the reaction H2O* + F* → HF* + OH* on Mo(111) by harmonic transition-state theory on r2SCAN+rVV10//rev-vdW-DF2 (remark: the same calculation in rev-vdW-DF2 missed its lab check on barriers; a lower minimum lies just before the saddle) → log10 k_fwd (s⁻¹ per site, unit coverages) at 200 °C 7.3, log10 k_fwd (s⁻¹ per site, unit coverages) at 300 °C 8.1, log10 k_fwd (s⁻¹ per site, unit coverages) at 400 °C 8.7
elementary step CHCCCHCHC* + * → CCHCHC* + CHC* on Ir(211) by harmonic transition-state theory on RPBE//rev-vdW-DF2 → log10 kf(200 °C) in s⁻¹ 0.4, log10 kf(300 °C) in s⁻¹ 2.6, log10 kf(400 °C) in s⁻¹ 4.2, lg(k_rev/s⁻¹) at 300 °C, site-normalised, unit coverages -0.8
dissociation of adsorbed cyclo[C(CHCH2)CCHCHCH] into cyclo[C(CHCH2)CCCHCH]* and H* on Ru(10-15) by harmonic transition-state theory on RPBE//rev-vdW-DF2 → log10 kf(200 °C) in s⁻¹ 8.4, log10 kf(300 °C) in s⁻¹ 9.2, log10 kf(400 °C) in s⁻¹ 9.9, lg(k_rev/s⁻¹) at 300 °C, site-normalised, unit coverages 6.3
the reaction HN(CH3)2* → N(CH3)2* + H* on Al/Co-terminated CoAl(110) by harmonic transition-state theory on r2SCAN+rVV10//rev-vdW-DF2 (remark: the same calculation in rev-vdW-DF2 missed its lab check on barriers; the slab's lower magnetic state isn't used) → log10 kf(200 °C) in s⁻¹ 4.7, log10 kf(300 °C) in s⁻¹ 6.2, log10 kf(400 °C) in s⁻¹ 7.2, lg(k_rev/s⁻¹) at 300 °C, site-normalised, unit coverages 1.2, common logarithm of the reaction probability per molecule striking the surface from the gas at 300 °C -0.7